Task: estimate the LDA (VWN) result for BaIn$_4$O$_8$Sr (Pm, No. 6) (remark: doubtful: it includes the strain energy of another functional's geometry).
Answer: mixing enthalpy with respect to P21/m BaIn$_2$O$_4$ and P21/m SrIn$_2$O$_4$ 6.016 meV/atom